Calculated properties

Compound  Symmetry  Method  Result
Ba1 Ca2 Cu1  P4/mmm  DFT (r2SCAN)  shortest Ca–Cu bond length 3.13 Å; nearest-neighbour Ba–Ba distance 3.72 Å
ScMn2Sn2  I4/mmm  DFT (r2SCAN)  Im ε_inter at ħω = 3 eV 12; Im ε_inter at ħω = 5 eV 11
Al3 Y2 Zn5  Ibam  DFT (r2SCAN)  Im ε_inter at ħω = 0.5 eV 34; Im ε_inter at ħω = 0.75 eV 20; Im ε_inter at ħω = 1 eV 21; Im ε_inter at ħω = 1.25 eV 18; Im ε_inter at ħω = 1.5 eV 21; Im ε_inter at ħω = 2 eV 19
KLiMn2F6  R3  r2SCAN+U  effective mass of holes in the a–b plane 42 m0
Ga1 La3 Ru1  Pnma  DFT (r2SCAN)  per-atom electron population of the occupied La(5d) states 2.2; barycentre of the filled part of the La 5d band referenced to the Fermi energy -1.67 eV; per-atom electron population of the occupied La(4f) states 0.2; barycentre of the filled part of the La 4f band referenced to the Fermi energy -1.53 eV; per-atom electron population of the occupied Ru(4d) states 7.3; barycentre of the filled part of the Ru 4d band referenced to the Fermi energy -2.19 eV
Au2 Cl6 Ru1  C2/c  r2SCAN+rVV10  ΔE_f -0.54 eV atom⁻¹
Al1 Ba1 S4 Y1  P2_1/m  r2SCAN+rVV10 shifted to the HSE06 gap  lowest photon energy with direct absorption coefficient α_dir ≥ 1 μm⁻¹ 3.82 eV; calculated blueshift of the absorption onset from the bandgap 1.09 eV; lowest photon energy with direct absorption coefficient α_dir ≥ 10 μm⁻¹ 4.29 eV; direct absorption coefficient at 589 nm 0.00 per μm; ideal solar cell efficiency η (thickness L = 0.5 μm, direct absorption) 0.7 %
Au2 B2 S1 Se3  C2  DFT (r2SCAN)  electric field gradient V_zz at B -0.133 ×10²¹ V/m²; EFG asymmetry parameter η at the B site 0.80; magnitude of C_Q(B) 0.131 MHz; frequency of the uppermost B NQR line 0.072 MHz; electric field gradient V_zz at S -13.3 ×10²¹ V/m²; EFG asymmetry parameter η at the S site 0.36
KTlNiCl6  P-31c  r2SCAN+U+rVV10  mean local plus induced spin moment per Ni atom 2 μ_B
B2 La1 Ru1  Cmcm  DFT (r2SCAN)  atomic volume 14.4 Å³ per atom
Ag4 Mg1  I4/m  DFT (r2SCAN)  spectral width of the hyperbolic regime 0.00 eV; average imaginary part of the interband relative permittivity (800–2500 nm) 14
K2Li14Zr3O14  Immm  DFT (r2SCAN)  shear modulus μ 53.6 GPa; tensile modulus 134 GPa; Poisson's ratio ν 0.25; theoretical density 3.18 g/cm^3; bulk modulus 87.9 GPa; A^U 0.25
AlVWO6  P-31c  r2SCAN+U  m_e* 3.00 m0
Ca2 Ni2 Si1  Fdd2  DFT (r2SCAN)  shear modulus μ 32.5 GPa; tensile modulus 84.8 GPa; Poisson's ratio ν 0.30; theoretical density 4.03 g/cm^3; bulk modulus 71.4 GPa; A^U 0.28
Al2 Ge1 Mo3 Si3  C2  DFT (r2SCAN)  electronic density of states at the Fermi level N(E_F) 0.52 per eV per atom
B5 Be2 Gd1 O11  Pna2_1  DFT (r2SCAN)  m(Gd) 6.88 μ_B